First-principles data

compound  space group  system  theory  average DOS within approximately ±0.2 eV of the Fermi level [states/eV per atom]
AuO2F6  P-1  at 4 GPa  rev-vdW-DF2  0.876